DFT results

Task: estimate the optB86b-vdW result for a bilayer of ZrSSe (Se-Zr-S from the bottom) on PtSe2 in AbC CaB stacking (sites lettered from the bottom, anions in capitals, strained to a common lattice) (remark: not checked against measurements; sensitive to the choice of valence shells).
Answer: E − E(AbC AbC) 105.71 meV per unit cell and vertical distance between the nearest atomic planes of adjacent layers 3.638 Å

Q: What does LDA give for a bilayer of HfSSe (S-Hf-Se from the bottom) in AbC BcA stacking (sites lettered from the bottom, anions in capitals) (remark: not checked against measurements)?
A: The E − E(AbC AbC) is 38.52 meV per unit cell, the vertical distance between the nearest atomic planes of adjacent layers is 3.034 Å, the potential step (top vacuum minus bottom vacuum) is -127.9 mV, the rigid-layer shear (C) mode frequency is 8.0 1/cm and the interlayer breathing mode frequency in the rigid-layer approximation is 28.4 1/cm.

Q: What does optB86b-vdW give for a SnSe2-supported SnSSe layer (S-Sn-Se bottom to top) in the registry halfway between AbC AbC and AbC BcA (sites lettered from the bottom, anions in capitals, strained to a common lattice) (remark: not checked against measurements; sensitive to the choice of valence shells)?
A: The E − E(AbC AbC) is 34.37 meV per unit cell and the vertical distance between the nearest atomic planes of adjacent layers is 3.098 Å.

Task: estimate the optB86b-vdW result for ZnBr2 (CdI2 type) on SnSe2 as a parallel bilayer in the laterally shifted AbC BcA stacking (sites lettered from the bottom, anions in capitals, strained to a common lattice) (remark: not checked against measurements; sensitive to the choice of valence shells).
Answer: E − E(AbC AbC) 8.40 meV per unit cell and vertical distance between the nearest atomic planes of adjacent layers 3.232 Å